Computed values

1. monoclinic La2W3O12 (space group No. 15): r2SCAN, quasi-harmonic to first order thermal expansion along c at 300 K by r2SCAN 6.1 10⁻⁶/K
2. Zn2Sn3O8 (space group P4332): G0W0 with spin-orbit coupling calculated band gap 3.98 eV
3. trigonal SrCa2O3 (space group No. 164), temperature: 500: r2SCAN lattice thermal conductivity along c at 500 K by the Boltzmann equation in r2SCAN 4.76 W/(m K)
4. LiYMgMoO6 (space group P21): r2SCAN (remark: without LO-TO splitting) highest zone-center phonon 830 cm-1
5. triclinic BaSb8 (space group No. 2): r2SCAN density 5.62 g/cm³, energy above competing phases 54 meV/atom, cohesive energy 2.74 eV/atom
6. La3B2N3 (space group P2/m): r2SCAN formation energy -1.32 eV/atom
7. NaHgCl3 (space group Pnma): HSE06 calculated least direct gap 4.11 eV
8. SmAgIn2 (space group I4/mmm): anisotropic Eliashberg theory in r2SCAN superconducting temperature by anisotropic Eliashberg theory in r2SCAN, with any correction for spin-orbit coupling 0.0 K
9. tetragonal Al2BiP (space group No. 122): HSE06+D3 volume 24.4 Å³/atom
10. monoclinic K6Ti2O7 (space group No. 14): HSE06 calculated least direct gap 5.04 eV
11. dolomite-type BaSn(BO3)2(0001) surface: r2SCAN surface energy 0.87 J/m2
12. sulvanite Cu3NbTe4: r2SCAN+rVV10, at 300 K with vibrations volume at 300 K with vibrations by r2SCAN 26.06 Å³ per atom
13. rhombohedral GeAs2S6 (space group No. 146): r2SCAN+rVV10 formation energy -0.03 eV/atom
14. monoclinic Cu2TcBr6 (space group No. 14): r2SCAN bulk modulus 29 GPa
15. Zn2SeS (space group P-4m2): AMSET without the carriers' screening of phonons (r2SCAN's bands fitted to HSE06's, with spin-orbit coupling) share of polar phonons in the pure crystal's scattering of holes at 600 K 96 %, ratio of the best axis's peak power factor with holes at 600 K by AMSET to the worst axis's at that doping 1.1, peak power factor with holes at 600 K by AMSET along the best axis 12.4 μW/(cm K²), conductivity with 10¹⁹ holes per cm³ at 600 K by AMSET 17 S/cm, mobility with 10¹⁹ holes per cm³ at 600 K by AMSET 10 cm²/(V s)
16. monoclinic In2ZrSe3 (space group No. 11): r2SCAN shear modulus 9 GPa, Young's modulus 22 GPa